DFT results

Crystal & Symmetry & Case & Functional & Result \\
\hline
monoclinic Co1 Ni4 Ta2 & C2/m, no. 12 & start: r²SCAN & G0W0 from r2SCAN & hot-electron lifetime at 2 eV (G0W0) 9.0 fs; electron λ$_{inel}$ (2 eV, G₀W₀) 2.0 nm; τ$_h$ at 2 eV (G₀W₀) 4.0 fs; hole IMFP at 2 eV (G0W0) 0.6 nm; electron λ$_{inel}$ (5 eV, G₀W₀) 1.0 nm \\
cubic In1 Ni1 Sc2 & Fm$\bar{3}$m, no. 225 & start: r²SCAN & G0W0 from r2SCAN & hot-electron lifetime at 2 eV (G0W0) 4.5 fs; electron λ$_{inel}$ (2 eV, G₀W₀) 1.5 nm; τ$_h$ at 2 eV (G₀W₀) 2.9 fs; hole IMFP at 2 eV (G0W0) 0.4 nm; electron λ$_{inel}$ (5 eV, G₀W₀) 0.5 nm \\
rhombohedral Ge3 Te4 & R$\bar{3}$m, no. 166 & - & G0W0 from r2SCAN & hot-electron lifetime at 2 eV (G0W0) 15.5 fs; electron λ$_{inel}$ (2 eV, G₀W₀) 7.3 nm; electron λ$_{inel}$ (5 eV, G₀W₀) 1.6 nm; τ$_h$ at 2 eV (G₀W₀) 5.1 fs; hole IMFP at 2 eV (G0W0) 3.2 nm \\
beta-MoGe2 & I4/mmm & - & G0W0 from r2SCAN & hot-electron lifetime at 2 eV (G0W0) 16.2 fs; electron λ$_{inel}$ (2 eV, G₀W₀) 8.0 nm; electron λ$_{inel}$ (5 eV, G₀W₀) 2.1 nm; τ$_h$ at 2 eV (G₀W₀) 15.8 fs; hole IMFP at 2 eV (G0W0) 5.6 nm \\
antifluorite Be$_2$Si & - & - & G0W0 from r2SCAN & hot-electron lifetime at 2 eV (G0W0) 8.4 fs; electron λ$_{inel}$ (2 eV, G₀W₀) 8.5 nm; electron λ$_{inel}$ (5 eV, G₀W₀) 3.4 nm; τ$_h$ at 2 eV (G₀W₀) 12.0 fs; hole IMFP at 2 eV (G0W0) 12.2 nm \\
tetragonal Ag2 Li1 Sb1 & I4/mmm, no. 139 & - & G0W0 from r2SCAN & hot-electron lifetime at 2 eV (G0W0) 9.4 fs; electron λ$_{inel}$ (2 eV, G₀W₀) 9.7 nm; electron λ$_{inel}$ (5 eV, G₀W₀) 2.7 nm; τ$_h$ at 2 eV (G₀W₀) 10.5 fs; hole IMFP at 2 eV (G0W0) 9.5 nm \\
monoclinic Al4 Ir1 & C2/m, no. 12 & start: r²SCAN & G0W0 from r2SCAN & hot-electron lifetime at 2 eV (G0W0) 15.2 fs; electron λ$_{inel}$ (2 eV, G₀W₀) 6.2 nm; τ$_h$ at 2 eV (G₀W₀) 7.6 fs; hole IMFP at 2 eV (G0W0) 3.1 nm; electron λ$_{inel}$ (5 eV, G₀W₀) 2.3 nm \\
cubic Sb1 Te3 Y4 & Pm$\bar{3}$m, no. 221 & start: r²SCAN & G0W0 from r2SCAN & hot-electron lifetime at 2 eV (G0W0) 3.4 fs; electron λ$_{inel}$ (2 eV, G₀W₀) 1.2 nm; τ$_h$ at 2 eV (G₀W₀) 10.8 fs; hole IMFP at 2 eV (G0W0) 4.4 nm; electron λ$_{inel}$ (5 eV, G₀W₀) 0.7 nm \\
cubic As1 Co1 V1 & F$\bar{4}$3m, no. 216 & - & G0W0 from r2SCAN & hot-electron lifetime at 2 eV (G0W0) 1.7 fs; electron λ$_{inel}$ (2 eV, G₀W₀) 0.6 nm; electron λ$_{inel}$ (5 eV, G₀W₀) 1.3 nm; τ$_h$ at 2 eV (G₀W₀) 6.3 fs; hole IMFP at 2 eV (G0W0) 1.4 nm \\
rhombohedral In3 Se4 & R$\bar{3}$m, no. 166 & start: r²SCAN & G0W0 from r2SCAN & hot-electron lifetime at 2 eV (G0W0) 4.6 fs; electron λ$_{inel}$ (2 eV, G₀W₀) 1.9 nm; τ$_h$ at 2 eV (G₀W₀) 15.2 fs; hole IMFP at 2 eV (G0W0) 5.8 nm; electron λ$_{inel}$ (5 eV, G₀W₀) 1.3 nm \\
rhombohedral Au4 Sn1 & R$\bar{3}$m, no. 166 & - & G0W0 from r2SCAN & hot-electron lifetime at 2 eV (G0W0) 14.3 fs; electron λ$_{inel}$ (2 eV, G₀W₀) 19.6 nm; electron λ$_{inel}$ (5 eV, G₀W₀) 4.3 nm; τ$_h$ at 2 eV (G₀W₀) 17.3 fs; hole IMFP at 2 eV (G0W0) 7.9 nm \\
rhombohedral C2 Hf1 Nb1 & R$\bar{3}$m, no. 166 & - & G0W0 from r2SCAN & hot-electron lifetime at 2 eV (G0W0) 8.0 fs; electron λ$_{inel}$ (2 eV, G₀W₀) 4.6 nm; electron λ$_{inel}$ (5 eV, G₀W₀) 1.5 nm; τ$_h$ at 2 eV (G₀W₀) 13.9 fs; hole IMFP at 2 eV (G0W0) 10.5 nm \\